First-principles data

- Sr4TlV3O12 (No. 139): r2SCAN magnetic moment 0.10 μB per atom